{"formula": "the reaction Rh(C2H4)2(acac)* + O* → Rh(C2H4)2* + CH3C(O)2CHC(CH3)O* on Rh(211)", "case": "acac: acetylacetonate", "xc": "rev-vdW-DF2", "remark": "this method puts whole depositions too far uphill; a pose with a barely broken bond is lower", "ΔE of reaction with adsorbates at infinite separation [eV]": -0.59}